{"formula": "SiHMe3 adsorbed on β-Si3N4(0001) with 6.0 F and 6.0 NH per nm²", "case": "adsorbed as the whole molecule, 0.67 per square nanometre", "xc": "r2SCAN+rVV10", "shortest nonbonded distance from adsorbate H to surface H [Å]": 2.10}
{"formula": "CH4 on the 2×1 Si(100) surface, each dimer half NH2- and half H-terminated, with the NH2 ends all on one side of the row", "case": "adsorbed as the whole molecule, 0.85 per square nanometre", "xc": "r2SCAN+rVV10", "shortest nonbonded distance from adsorbate H to surface H [Å]": 2.35, "largest change in C-H bond length on adsorption [Å]": 0.002}
{"formula": "MgCp2 adsorbed on θ-TaN(0001), with a full layer of NH in the places of the next N", "case": "adsorbed as the whole molecule, 1.12 per square nanometre", "xc": "r2SCAN+rVV10", "remark": "an idealized termination", "shortest nonbonded distance from adsorbate H to surface H [Å]": 2.06}
{"formula": "HBr adsorbate on 4H-SiC(0001) with a complete Si–H termination layer", "case": "adsorbed as the whole molecule, 1.02 per square nanometre", "xc": "r2SCAN+rVV10", "shortest nonbonded distance from adsorbate H to surface H [Å]": 1.93, "largest change in Br-H bond length on adsorption [Å]": 0.006}
{"formula": "tricarbonyl(1,3-cyclohexadiene)ruthenium adsorbed on diamond(100)-(2×1), with one H on each dimer atom", "case": "adsorbed as the whole molecule, 0.99 per square nanometre", "xc": "r2SCAN+rVV10", "shortest nonbonded distance from adsorbate H to surface H [Å]": 2.16}
{"formula": "C2H2 on (2×1) Si0.5Ge0.5(100) with the dimer dangling bonds saturated by hydrogen, one H per dimer atom", "case": "adsorbed as the whole molecule, 0.82 per square nanometre", "xc": "r2SCAN+rVV10", "remark": "one random arrangement of the alloy; at best metastable, as a reacted form is lower in r2SCAN+rVV10", "shortest nonbonded distance from adsorbate H to surface H [Å]": 2.44, "largest change in C-C bond length on adsorption [Å]": 0.001, "largest change in C-H bond length on adsorption [Å]": 0.000}
{"formula": "C2H6 adsorbed on amorphous SiO2 with 4.1 Si-CH3 per nm²", "case": "coverage 0.69 per nm², intact", "xc": "r2SCAN+rVV10", "remark": "one small patch, and a learned potential made the glass", "shortest nonbonded distance from adsorbate H to surface H [Å]": 2.25, "largest change in C-H bond length on adsorption [Å]": 0.002, "largest change in C-C bond length on adsorption [Å]": 0.001}
{"formula": "SiMe4 adsorbed on TiN(111), with a full layer of O in the places of the next N, and H on one O in three", "case": "adsorbed as the whole molecule, 1.08 per square nanometre", "xc": "r2SCAN+rVV10", "remark": "an idealized termination", "shortest nonbonded distance from adsorbate H to surface H [Å]": 2.04}
{"formula": "SiMe4 adsorbed on hydroxylated α-Al2O3(0001), with 15.3 bridging OH per nm²", "case": "adsorbed as the whole molecule, 0.73 per square nanometre", "xc": "r2SCAN+rVV10", "shortest nonbonded distance from adsorbate H to surface H [Å]": 2.00}
{"formula": "HBr on mono-H-terminated Ge(100)-(2×1), both dimer atoms carrying one H each", "case": "adsorbed as the whole molecule, 0.78 per square nanometre", "xc": "r2SCAN+rVV10", "shortest nonbonded distance from adsorbate H to surface H [Å]": 1.79, "largest change in Br-H bond length on adsorption [Å]": 0.016}